{"formula": "Pt4Pd4Te", "sg": "I4/mmm, No. 139", "xc": "r2SCAN meta-GGA", "shear modulus [GPa]": 47.2, "Young's modulus [GPa]": 131, "Poisson ratio": 0.39, "density [g/cm³]": 15.7, "hydrostatic bulk modulus [GPa]": 203, "universal anisotropy index": 0.94}
{"formula": "Mg6Ag10Zn", "sg": "P-31m", "xc": "r2SCAN meta-GGA", "volume [Å³/atom]": 18.1}
{"formula": "Ba2MgNbO6", "sg": "Fm-3m", "xc": "r2SCAN meta-GGA", "interband ε2 (0.5 eV)": 6.5, "interband ε2 (0.75 eV)": 3.2, "interband ε2 (1 eV)": 1.1, "interband ε2 (1.25 eV)": 0.57, "interband ε2 (1.5 eV)": 0.39, "interband ε2 (2 eV)": 0.07}
{"formula": "Sc3IrO6", "sg": "R-3", "xc": "r²SCAN + SOC", "r2SCAN gap with the coupling [eV]": 2.35}
{"formula": "RhCoTiSc", "sg": "P4mm, No. 99", "xc": "r2SCAN meta-GGA", "states at the Fermi level per eV per atom of its element (Sc 3d)": 0.34, "states at the Fermi level per eV per atom of its element (Ti 3d)": 0.66, "states at the Fermi level per eV per atom of its element (Co 3d)": 0.17, "states at the Fermi level per eV per atom of its element (Rh 4d)": 0.20}
{"formula": "Zr5Ge3P", "sg": "P6_3/mcm, No. 193", "xc": "r2SCAN meta-GGA", "mean Bader charge (Zr) [e]": 1.31, "mean Bader charge (Ge) [e]": -1.68, "mean Bader charge (P) [e]": -1.52}
{"formula": "MgRh2Ge2", "sg": "P21/m", "xc": "HSE06 hybrid DFT", "calculated band gap [eV]": 0.00}
{"formula": "Sn2TiO6", "sg": "P4_2/mnm, No. 136", "xc": "r²SCAN shifted to the HSE06 gap", "refractive index at 589 nm (across c)": 2.09, "refractive index at 589 nm (along c)": 2.22}